Simulation summary

amorphous InGaZnO₄ with a low mass density of 5.24 g cm⁻³, O atom (bonded to 2 In, 1 Ga and 1 Zn; 2.78 Å from the defect) at an O vacancy holding one H (charge -1; as H on metal; the missing O was bonded to 1 In, 1 Ga and 1 Zn; nearest metals Ga at 1.5 Å, Zn at 1.7 Å, In at 2.3 Å, Zn at 3.0 Å and Zn at 3.3 Å)
functional: HSE06 on r²SCAN geometries
remark: such values missed their lab check; a learned potential made the glass; it may ionize in a larger cell; metals trap two of the electrons, and in HSE06 such forms are almost never as stable as charge +1
nuclear quadrupole coupling constant C_Q of ¹⁷O: 3.90 MHz